Simulation summary

Al4HfTiC5 (R3m) was studied in MACE-MPA-0 (machine-learned potential), where its K_0 equals 204 GPa.